Simulation summary

When Ni5Te3 in Pmmn is calculated with DFT-r2SCAN, the volume is 16 Å³ per atom.

We ran r2SCAN+rVV10 on P1 Si5 Zn1 in P-3m1, #164 and found that its volume is 20 Å³ per atom.

We ran r2SCAN+D4 on F31 Ge16 Rh1 in P1, #1 and found that its volume is 16 Å³ per atom.

When O48 Pd1 Ta16 Zn7 in C2/m, #12 is calculated with r2SCANh, the volume is 11 Å³ per atom.

We ran DFT-r2SCAN on Ca5Mn2N6 in Pm and found that its volume is 17 Å³ per atom.

We ran DFT-r2SCAN on Nd2 O5 Re1 in I4/m, #87 and found that its volume is 14 Å³ per atom.

When Ac12 Ir5 Mg8 in F-43m, #216 is calculated with DFT-PBEsol, the volume is 30 Å³ per atom.

When LaCeO2 in R-3m is calculated with DFT-r2SCAN, the volume is 16 Å³ per atom.